Simulation summary

Compound; Case; Theory; Remark; Result
clean Ge(100)-p(2×2) with buckled dimers; "C atom (bonded to 3 H and C; one of 2 alike) of intact adsorbed acetone, 0.78 nm⁻² coverage"; r2SCAN on r2SCAN+rVV10 geometries; -; "Q_Bader of C (ground state) 0.09 e; Q_Bader of C (final state, incl. core-hole charge) -1.11 e; core-hole-induced increase in the adsorbate's Bader electron count (overestimates CT) 0.32"
bare alpha-Al2O3 (0001); C atom (bonded to O and S, and to O of the surface) of intact adsorbed COS, 0.73 nm⁻² coverage; r2SCAN on r2SCAN+rVV10 geometries; less sure, as electrons probably drifted into a level that the hole pulls down; "Q_Bader of C (final state, incl. core-hole charge) 0.27 e; core-hole-induced increase in the adsorbate's Bader electron count (overestimates CT) 0.77"
hydroxyl-covered monoclinic HfO2(001) with a bridging OH density of 7.6 × 10¹⁴ cm⁻²; "C atom (bonded to 3 H and C; one of 2 alike) of intact adsorbed iPrOH, 0.95 nm⁻² coverage"; r2SCAN on r2SCAN+rVV10 geometries; -; "Q_Bader of C (ground state) 0.01 e; Q_Bader of C (final state, incl. core-hole charge) -1.11 e; core-hole-induced increase in the adsorbate's Bader electron count (overestimates CT) 0.08; range of initial-state C 1s core-level shifts among like atoms (max − min) 0.05 eV"
4H-SiC; (C_Si + Sc_Si) complex, 4H structure, charge state -1, at the silicon site coordinated by 4 carbon atoms at 1.88 to 1.89 Å; r²SCAN; -; "QTAIM charge of a single C atom 3.1 Å away from the defect centre -2.01 e; QTAIM charge of a single C atom 3.4 Å away from the defect centre -2.71 e; QTAIM charge of a single Si atom 3.5 Å away from the defect centre 2.73 e; QTAIM charge of a single C atom 3.5 Å away from the defect centre -2.65 e; QTAIM charge of a single Si atom 3.9 Å away from the defect centre 2.70 e; 2-atom average of the Si net atomic charge (Bader) at 4.0 Å from the defect center 2.71 e"
1 ML H(fcc)/Ru(0001); "C atom (in C8H23N2Si; bonded to 3 H and C; 4.0 Å above the adsorbate-free surface's top heavy atom; one of 2 alike) of reacted SiH2(NEt2)2 (turned into C8H23N2Si (with H from the slab, on Ru)), 0.63 nm⁻² coverage"; r2SCAN on r2SCAN+rVV10 geometries; "other products may be lower; the hole is probably overscreened in this small cell"; "Q_Bader of C (final state, incl. core-hole charge) -1.12 e; core-hole-induced increase in the adsorbate's Bader electron count (overestimates CT) 0.39"
adsorbate-free Ir(111); "C atom (in CO; bonded to O, and to 3 Ir of the surface) of the adsorbed product of the step CCTBA → CO* + C11H10Co2O5* (CCTBA dissociates at its Co-C bond), 0.98 nm⁻² coverage"; r2SCAN on r2SCAN+rVV10 geometries; the product may have lower forms; "Q_Bader of C (ground state) 0.72 e; Q_Bader of C (final state, incl. core-hole charge) -0.01 e; core-hole-induced increase in the adsorbate's Bader electron count (overestimates CT) 1.20"
non-crystalline InGaZnO4 carrying 6.9 OH per nm² of surface; "C atom (in a molecule with no bond to the surface; bonded to H, N and 2 C; one of 2 alike) of intact adsorbed SiH3(NiPr2), 0.86 nm⁻² coverage"; r2SCAN on r2SCAN+rVV10 geometries; "one small patch, and a learned potential made the glass; the surface is metastable, as it has a lower form"; "Q_Bader of C (ground state) 0.40 e; Q_Bader of C (final state, incl. core-hole charge) -0.74 e; core-hole-induced increase in the adsorbate's Bader electron count (overestimates CT) 0.09; range of initial-state C 1s core-level shifts among like atoms (max − min) 0.07 eV"
(0001)-oriented β-Si3N4 with surface concentrations of 6.0 × 10¹⁴ NH2/cm² and 6.0 × 10¹⁴ NH/cm²; "C atom (in C4H12N2Si; bonded to 3 H and N; one of 3 alike) of the adsorbed product of the step N-SiH(NMe2)2* + H → N-SiH(NMe2)(NMeCH2)* + H2 (earlier: SiH(NMe2)3 binds at N-H and loses NMe2 as HNMe2), 0.67 nm⁻² coverage"; r2SCAN on r2SCAN+rVV10 geometries; the product may have lower forms; "Q_Bader of C (ground state) 0.36 e; Q_Bader of C (final state, incl. core-hole charge) -0.74 e; core-hole-induced increase in the adsorbate's Bader electron count (overestimates CT) 0.09; range of initial-state C 1s core-level shifts among like atoms (max − min) 0.24 eV"
clean, distorted cubic TaN(100) surface; "C atom (in CH3O; bonded to 3 H and O) of reacted SiMe3(OMe) (split into C3H9Si (on N) and CH3O (on Ta)), 0.65 nm⁻² coverage"; r2SCAN on r2SCAN+rVV10 geometries; "the thin slab distorts; the surface is metastable, as it has a lower form; other products may be lower"; "Q_Bader of C (ground state) 0.54 e; Q_Bader of C (final state, incl. core-hole charge) -0.58 e; core-hole-induced increase in the adsorbate's Bader electron count (overestimates CT) 0.44"
hydroxylated (111) surface of bixbyite-type Y2O3 with a bridging OH coverage of 3.1 nm⁻²; "C atom (in C2H5O; bonded to 2 H, O and C) of reacted EtOH (split into C2H5O (on Y) and H (on O)), 0.52 nm⁻² coverage"; r2SCAN on r2SCAN+rVV10 geometries; other products may be lower; "Q_Bader of C (ground state) 0.69 e; Q_Bader of C (final state, incl. core-hole charge) -0.47 e; core-hole-induced increase in the adsorbate's Bader electron count (overestimates CT) 0.14"
adsorbate-free Co(0001); "C atom (bonded to 2 H and 2 C; one of 2 alike) of intact adsorbed BuSH, 1.19 nm⁻² coverage"; r2SCAN on r2SCAN+rVV10 geometries; "at best metastable, as a reacted form is lower; the hole is probably overscreened in this small cell"; "Q_Bader of C (final state, incl. core-hole charge) -1.08 e; core-hole-induced increase in the adsorbate's Bader electron count (overestimates CT) 0.42"
adsorbate-free W(110); C atom (bonded to H and 2 C, and to 3 W of the surface) of intact adsorbed ZrCp(NMe2)3, 0.88 nm⁻² coverage; r2SCAN on r2SCAN+rVV10 geometries; partly dissociated, with a bond stretched by over 18%; "Q_Bader of C (ground state) -0.40 e; Q_Bader of C (final state, incl. core-hole charge) -1.18 e; core-hole-induced increase in the adsorbate's Bader electron count (overestimates CT) 0.84"